Calculated properties

Compound  Space group  Case  Method  E_surf [J/m²]
Cl1 I2 O1 Ta1(20-1) slab  C2/m, No. 12  -  r²SCAN+rVV10  0.1
Fe3 Ge1 Mn1 Ta1(10-11) slab  P63mc, No. 186  -  r²SCAN+rVV10  2.6
Pb1 Rb2 Sn1(001) slab  C2/c, No. 15  -  r²SCAN+rVV10  0.2
O5 Sc4(101) slab  I4/m, No. 87  -  DFT (r2SCAN)  1.5
Fe4 Ir1(210) slab  I4/m, No. 87  -  DFT (r2SCAN)  2.6
C5 Ta1 Ti5(20-1) slab  C2/m, No. 12  -  DFT (r2SCAN)  2.0
Be1 In4 Te9 Zn2(11-1) slab  C2, No. 5  -  r²SCAN+rVV10  0.5
H1 Mn2 Rh2(010) slab  Cmce, No. 64  -  DFT (r2SCAN)  1.7
K3 Mn2 Sb3 Te1 Ti1(010) slab  Cm, No. 8  -  r²SCAN+rVV10  0.5
Sr2CoPd6  Fm-3m  (111) surface  DFT (r2SCAN)  1.1
Ca2 Cu1 O6 Ta1(10-1) slab  P21/c, No. 14  -  DFT (r2SCAN)  1.4
Ir1 Ni1 O6 Sr1(2-1-12) slab  P312, No. 149  -  r²SCAN+U  0.8
Co2 Fe11 Pt3(221) slab  Pm-3m, No. 221  -  DFT (r2SCAN)  2.4
Al1 Ir1 Mn4(115) slab  Amm2, No. 38  -  DFT (r2SCAN)  1.9
Cs1 Fe1 Mo1 O5(010) slab  P212121, No. 19  -  DFT (r2SCAN)  0.5
Cr2 Zn1(20-21) slab  P-3m1, No. 164  -  DFT (r2SCAN)  1.6